Calculated properties

With GGA-PBE, we obtain for La<sub>2</sub>Y<sub>2</sub>Sc<sub>2</sub>O<sub>9</sub> [No. 156] (on the lattice of La2Y2Lu2O9) a calculated minimum direct band gap of 2.859 eV.